First-principles data

Formula, Space group, Case, Method, Remark, Isotropic ¹⁴N hyperfine coupling a [MHz], Axial ¹⁴N hyperfine coupling b (A∥ = a + 2b) [MHz], Quadrupole coupling eQVzz/h of ¹⁴N [MHz], Net spin on the atom (in its Voronoi cell) [electrons]
wurtzite aluminum nitride, P63mc, "Sb(N), charge +1, spin 1/2, about C3v symmetry, nucleus: N with 4 Al at 1.87 to 1.92 Å, 3.29 Å from the atom with the most spin, mean of 3 alike", PBEsol on HSE06 geometries, -, 5.16, 2.06, 0.41, 0.042
c-boron nitride, -, "Fe(B), charge 0, spin 5/2, about Td symmetry, nucleus: N with 4 B at 1.54 to 1.57 Å, 3.98 Å from the atom with the most spin, mean of 12 alike", DD-PBE0 on HSE06 geometries, -, 0.82, 0.21, -0.34, 0.011
wurtzite gallium(III) nitride, P63mc, "N(Ga), charge -2, spin 1, about C1 symmetry, nucleus: N with 1 N at 1.27 Å and 1 Ga at 1.91 Å, part of the defect and with the most spin", DD-PBE0 on HSE06 geometries, the state is in doubt; the ground state is unsure, 33.0, -14.6, -0.66, 1.029